* Rb₆Ti₇Te₁₄ (space group #147): r2SCAN+DMFT at 600 K with a fixed double counting, paramagnetic DMFT gap in the paramagnetic phase 0.0 eV, largest equal-time local moment ⟨m_z²⟩^(1/2) from dynamical mean-field theory (DMFT) 1.60 μB, maximum persistent local magnetic moment along one axis in the paramagnetic state (DMFT) 0.70 μB
* CoNi (space group #187), u: 4.0, double counting: fixed, bands: pbesol, kelvin: 600: PBEsol+DMFT at 600 K with U = 4 eV and a fixed double counting, paramagnetic DMFT gap in the paramagnetic phase 0.0 eV, DMFT mass renormalization 1.76, electronic specific heat coefficient γ per formula unit from dynamical mean-field theory 29.6 mJ/(mol K²), maximum persistent local magnetic moment along one axis in the paramagnetic state (DMFT) 0.85 μB, largest equal-time local moment ⟨m_z²⟩^(1/2) from dynamical mean-field theory (DMFT) 1.64 μB
* Sc₁₂Ti₃Fe₅Ni₃Be (space group #160), double counting: fixed, bands: pbesol, kelvin: 600: PBEsol+DMFT at 600 K with a fixed double counting, paramagnetic DMFT gap in the paramagnetic phase 0.0 eV, DMFT mass renormalization 1.43, electronic specific heat coefficient γ per formula unit from dynamical mean-field theory 79.7 mJ/(mol K²), maximum persistent local magnetic moment along one axis in the paramagnetic state (DMFT) 1.11 μB, largest equal-time local moment ⟨m_z²⟩^(1/2) from dynamical mean-field theory (DMFT) 2.10 μB
* Ti₆CN₃ (space group #11): r2SCAN+DMFT at 600 K with a fixed double counting, paramagnetic DMFT gap in the paramagnetic phase 0.0 eV, DMFT mass renormalization 1.15, electronic specific heat coefficient γ per formula unit from dynamical mean-field theory 10.3 mJ/(mol K²), largest equal-time local moment ⟨m_z²⟩^(1/2) from dynamical mean-field theory (DMFT) 1.54 μB, maximum persistent local magnetic moment along one axis in the paramagnetic state (DMFT) 0.10 μB
* Li₃La₂V₄O₁₂ (space group #65), double counting: following, bands: pbesol, kelvin: 600: PBEsol+DMFT at 600 K, paramagnetic DMFT gap in the paramagnetic phase 0.0 eV, DMFT mass renormalization 1.96, electronic specific heat coefficient γ per formula unit from dynamical mean-field theory 47.4 mJ/(mol K²), maximum persistent local magnetic moment along one axis in the paramagnetic state (DMFT) 0.65 μB, largest equal-time local moment ⟨m_z²⟩^(1/2) from dynamical mean-field theory (DMFT) 1.65 μB
* Mn₄Fe₂Ga₃ (space group #164): r2SCAN+DMFT at 600 K with a fixed double counting, paramagnetic DMFT gap in the paramagnetic phase 0.0 eV, largest equal-time local moment ⟨m_z²⟩^(1/2) from dynamical mean-field theory (DMFT) 3.24 μB, maximum persistent local magnetic moment along one axis in the paramagnetic state (DMFT) 2.90 μB
* La₃Cr₂N₆ (space group #139), double counting: following, bands: r2scan, kelvin: 600: r2SCAN+DMFT at 600 K, paramagnetic DMFT gap in the paramagnetic phase 0.0 eV, DMFT mass renormalization 1.50, electronic specific heat coefficient γ per formula unit from dynamical mean-field theory 26.7 mJ/(mol K²), maximum persistent local magnetic moment along one axis in the paramagnetic state (DMFT) 0.70 μB, largest equal-time local moment ⟨m_z²⟩^(1/2) from dynamical mean-field theory (DMFT) 1.94 μB
* NbCr₂P₂ (space group #147), double counting: fixed, bands: r2scan, kelvin: 600: r2SCAN+DMFT at 600 K with a fixed double counting, paramagnetic DMFT gap in the paramagnetic phase 0.0 eV, maximum persistent local magnetic moment along one axis in the paramagnetic state (DMFT) 1.09 μB, largest equal-time local moment ⟨m_z²⟩^(1/2) from dynamical mean-field theory (DMFT) 2.34 μB
* BaLaV₄As₄ (space group #123), u: 6.1, j: 0.8, double counting: fixed, bands: pbesol, kelvin: 750: PBEsol+DMFT at 750 K with U = 6.1 eV, J = 0.8 eV and a fixed double counting, paramagnetic DMFT gap in the paramagnetic phase 0.0 eV, DMFT mass renormalization 2.39, electronic specific heat coefficient γ per formula unit from dynamical mean-field theory 53.2 mJ/(mol K²), maximum persistent local magnetic moment along one axis in the paramagnetic state (DMFT) 1.29 μB, largest equal-time local moment ⟨m_z²⟩^(1/2) from dynamical mean-field theory (DMFT) 2.34 μB
* Sc₃CrC₄ (space group #194), double counting: fixed, bands: r2scan, kelvin: 600: r2SCAN+DMFT at 600 K with a fixed double counting, paramagnetic DMFT gap in the paramagnetic phase 0.0 eV, DMFT mass renormalization 1.41, electronic specific heat coefficient γ per formula unit from dynamical mean-field theory 15.5 mJ/(mol K²), largest equal-time local moment ⟨m_z²⟩^(1/2) from dynamical mean-field theory (DMFT) 1.94 μB
* Zr₂Mn₃Si (space group #194), double counting: fixed, bands: r2scan, kelvin: 600: r2SCAN+DMFT at 600 K with a fixed double counting, paramagnetic DMFT gap in the paramagnetic phase 0.0 eV, long-time μ_loc (DMFT) 1.24 μB, equal-time local moment from DMFT 2.39 μB
* TiMnB₄ (space group #55), double counting: fixed, bands: r2scan, kelvin: 600: r2SCAN+DMFT at 600 K with a fixed double counting, paramagnetic DMFT gap in the paramagnetic phase 0.0 eV, DMFT mass renormalization 1.40, electronic specific heat coefficient γ per formula unit from dynamical mean-field theory 6.7 mJ/(mol K²), long-time μ_loc (DMFT) 0.41 μB, largest equal-time local moment ⟨m_z²⟩^(1/2) from dynamical mean-field theory (DMFT) 1.88 μB
* Ti4Mo2Fe7 (space group R-3m), double counting: fixed, bands: pbesol, kelvin: 600: PBEsol+DMFT at 600 K with a fixed double counting, paramagnetic DMFT gap in the paramagnetic phase 0.0 eV, DMFT mass renormalization 1.88, electronic specific heat coefficient γ per formula unit from dynamical mean-field theory 115.2 mJ/(mol K²), maximum persistent local magnetic moment along one axis in the paramagnetic state (DMFT) 0.80 μB, largest equal-time local moment ⟨m_z²⟩^(1/2) from dynamical mean-field theory (DMFT) 1.97 μB
* V₉InSn₂ (space group #165), double counting: fixed, bands: pbesol, kelvin: 600: PBEsol+DMFT at 600 K with a fixed double counting, paramagnetic DMFT gap in the paramagnetic phase 0.0 eV, DMFT mass renormalization 1.53, electronic specific heat coefficient γ per formula unit from dynamical mean-field theory 84.5 mJ/(mol K²), maximum persistent local magnetic moment along one axis in the paramagnetic state (DMFT) 0.58 μB, largest equal-time local moment ⟨m_z²⟩^(1/2) from dynamical mean-field theory (DMFT) 2.03 μB
* NaTiVN₃ (space group #7), double counting: fixed, bands: r2scan, kelvin: 600: r2SCAN+DMFT at 600 K with a fixed double counting, paramagnetic DMFT gap in the paramagnetic phase 0.0 eV, maximum persistent local magnetic moment along one axis in the paramagnetic state (DMFT) 0.50 μB, largest equal-time local moment ⟨m_z²⟩^(1/2) from dynamical mean-field theory (DMFT) 1.67 μB
* Zr4V3CrAs4 (space group P21/m): PBEsol+DMFT at 600 K with a fixed double counting, paramagnetic DMFT gap in the paramagnetic phase 0.0 eV, equal-time local moment from DMFT 3.11 μB, long-time μ_loc (DMFT) 2.55 μB